Calculated properties

Crystal, Symmetry, System, Theory, Remark, Result
LiNbO3-type MgTiO3, R3c, "interstitial Ti, in the growth that favours it most", r²SCAN with HSE06 band edges, further charges may be stable, formation energy with Fermi level in mid gap -2.87 eV
α-quartz BeF2, -, -, r2SCAN meta-GGA, -, largest Pockels coefficient 0.09 pm/V; largest n3r 0.22 pm/V; largest n3r over the permittivity along the field 0.06 pm/V
trigonal Ge2Sb2Se5, No. 164, p-type carriers, r²SCAN with spin–orbit coupling, "The undoped crystal's own electrons and holes change the coefficient by 10 μV/K or more up to 10²⁰ per cm³ at 300 K, up to 10²⁰ at 600 K and up to 10²⁰ at 900 K, and the second set's often at heavier doping and lower temperature too. Those values, of which some even have their sign reversed, hang on the overlap, and on giving electrons and holes the same relaxation time. r2SCAN can close a real gap. HSE06 gives these bands no gap", Seebeck coefficient at 900 K (doping 1e+20 per cm³) -7 μV/K
tetragonal Nb14WFe, No. 123, -, r2SCAN meta-GGA, -, mean spins by Hirshfeld partitioning (Fe) 2.26 μB
RbBO2, R-3c, at 300 K, r2SCAN meta-GGA, -, four phonon percent of heat carrying phonons scattering 6; tunnelling percent of conductivity 27
monoclinic Al2Te5, No. 12, -, r²SCAN+rVV10 shifted to the HSE06 gap, -, direct absorption at 589 nm 8.6 per μm
4Hc-TaSe2, P63mc, -, r2SCAN meta-GGA, -, Curie Weiss temperature 281 K
tetragonal AgCd2InSe4, No. 121, -, GW (G0W0 from r²SCAN), -, calculated band gap 1.42 eV
hexagonal U3TiSb5, No. 193, -, r²SCAN+rVV10, -, "band centre from the Fermi level (filled shells, Sb 5s) -9.66 eV; electrons per atom (filled shells, Sb 5p) 3.4; band centre from the Fermi level (filled shells, Sb 5p) -3.01 eV"
hexagonal PaHg, No. 187, -, r2SCAN meta-GGA, -, field gradient Vzz (Hg) -35.9 ×10²¹ V/m²; field gradient's asymmetry (Hg) 0.00; quadrupole coupling size (Hg) 335 MHz; highest NQR line (Hg) 168 MHz
Ca2Hf7O16, R-3, "Al on Hf's site, site 18f at 0.0 0.37 0.89, in the growth that favours it most", r²SCAN with HSE06 band edges, -, formation energy with Fermi level in mid gap 0.06 eV
NbP(001)/hexagonal NbN(10-10) junction, -, -, r²SCAN+rVV10, the work of separation and contact potential missed their lab checks, work of separation 2.61 J/m²; contact potential -0.96 eV